First-principles data

HISS predicts that Ta2Ni3Rh (Amm2) (remark: doubtful: the cell and its end members may not have kept one structure) has an enthalpy of mixing ΔH_mix from the Immm end members TaRh2 and TaNi2 of -25.75 meV/atom. HISS gives TaNiRh (C2, No. 5) (remark: doubtful: the cell and its end members may not have kept one structure) an enthalpy of mixing ΔH_mix from the Immm end members TaRh2 and TaNi2 of -78.82 meV/atom.